First-principles data

Cl on O's site in amorphous In-Ga-Zn oxide (In:Ga:Zn = 3:2:1) (at an O site originally bonded to Zn at 2.01 Å, In at 2.04 Å, In at 2.10 Å) was studied in HSE06 (relaxed in HSE06) (remark: a learned potential made the glass; not checked against measurements; one site in one model), where its Fermi level, counted upwards from the conduction band minimum, at which the ion takes two electrons and parts into a neutral O vacancy and a distant ion (charge +1) equals 0.46 eV.
Within binary-encounter-Bethe (BEB) theory on Hartree-Fock orbitals with an ωB97M-V threshold, gaseous AlCl(NH2)2 (name: diamidochloroaluminium) (remark: this method missed its lab check) is found to have a peak total electron-impact ionization cross section of 10.8 Å².
Within RPBE on r²SCAN geometries, Li migration by the vacancy mechanism in Ti2CN (space group I41/amd) (an ordered alloy, on Ti's site, paired with a vacancy of Ti) (remark: not checked against measurements; activation energies built on it missed their lab check) is found to have a migration barrier (in all three dimensions) of 3.48 eV and a top of the highest hop in which the guest moves (above the lowest guest-vacancy pair) of 1.66 eV.
Within r2SCAN meta-GGA, an O atom (bonded to 4 Zn; 2.97 Å from the defect) at an O vacancy holding one H (charge -1; as H on metal; the missing O was bonded to 1 In and 3 Zn; nearest metals Zn at 1.8 Å, Zn at 2.0 Å, Zn at 2.2 Å, In at 2.7 Å and Zn at 3.0 Å) in amorphous ternary oxide containing indium and zinc in a mole ratio of 1 to 5 (remark: not checked against measurements; a learned potential made the glass; it may ionize in a larger cell; metals trap two of the electrons, and in HSE06 such forms are almost never as stable as charge +1; includes a lasting rearrangement of the glass; without the cell's charged background, about 0.2 eV higher per unit of positive charge; with the core hole its sign may differ) is found to have an initial-state O 1s binding-energy shift (relative to its element's mean in the defect-free film) of 0.62 eV and an initial-state O 1s binding-energy shift (relative to the same atom without the defect) of 0.07 eV.
the aqueous cleavage of the Si-Si bond of SiH(OH)-Si on an edge of a ten-atom cage cut from silicon and capped with H, as on a (100) face (a cluster model of silicon) by acid hydrolysis with H3O⁺ (extra explicit H2O: 3, etchant: 1 mol/L, pathway: direct, no adduct) was studied in PBE0-D3(BJ)/SMD//B3LYP-D4 (remark: this method missed its lab check; probably too high, as the hydronium must stay beside the bond), where its Gibbs energy barrier at 25 °C (largest rise from the reactants or any minimum reached first) equals 133.6 kJ/mol and its log10 of the Eyring rate per bond in s⁻¹ (25 °C, 1 mol/L of etchant) equals -10.6.
A freestanding NW (wire axis ∥ [110], D = 0.57 nm) of cubic AuAl2 (purple gold) (space group Fm-3m, No. 225) (wire stoichiometry Al4Au2, 6 atoms in the 1D unit cell, temperature 300 K, axial current flow) was studied in RPBE on rescaled r²SCAN geometries (remark: not checked against measurements; partly reconstructed from the ideal cut; gapped, so only thermal carriers conduct and the value is very unsure; run without spin, though it may be magnetic), where its ballistic conductance equals 0.665 G₀, its ballistic conductance per cross-sectional area equals 0.196 ×10¹⁵ S/m², its ratio to the bulk's ballistic conductance per area equals 0.281 and its ratio to the bulk's conductivity (at the same constant relaxation time) equals 0.107.
rock salt AlN with B on 4.17% of the cation sites and Y on 4.17% of the cation sites (stress-free, one quasi-random Al44B2Y2N48 cell) was studied in r²SCAN+rVV10, where its volume per cation site equals 17.13 Å³.
The adsorbed product of the step Ge-H* + Ta(NMe2)5 → Ge-Ta(NMe2)4* + HNMe2 on Ge(100)-(2×1) with two H atoms per dimer, one at each end (coverage 0.78 × 10¹⁴ cm⁻²) was studied in r²SCAN on r²SCAN+rVV10 geometries (remark: the product may have lower forms), where its shift of the vacuum level by the adsorbate (relative to the adsorbate-free surface) equals -1.42 eV.